DFT results

PBEsol ΔSCF on r²SCAN+rVV10 geometries gives a surface Ni atom (bonded to 6 Si, and to Ru of the adsorbate; 1.3 Å below the adsorbate-free surface's top heavy atom) beside intact adsorbed Ru(EtCp)2 on bare, unpassivated NiSi(010) (space group No. 62, Pnma setting, b shortest) (adsorbed at a surface density of 0.44 × 10¹⁴ per cm²) (remark: its lab check passed, but had no case like this; the thin slab distorts; the surface is metastable, as it has a lower form; partly dissociated, with a bond stretched by over 18%; its calibration, in a metal, may not carry over) a BE(Ni 2p3/2) relative to the Fermi edge with single-line experimental calibration of 853.33 eV.